Compound  Symmetry  Case  Functional  Metastable acceptor level (-1/0) above Ev [eV]  Metastable double acceptor level (-2/-1) above Ev [eV]  Metastable triple acceptor level (-3/-2) above Ev [eV]
HfO₂ (hafnium(IV) oxide)  Pca2₁  Sr–H complex (Sr_Hf–Hᵢ)  DFT-r2SCAN  0.34  4.87  1.70